DFT results

With DFT-r2SCAN, we obtain for Au3 Ca2 in I4/mmm a mean atomic volume of 22 Å³ per atom.
With DFT-HSE06, we obtain for Li2CaCeF8 in I-4 a calculated band gap of 4.9 eV.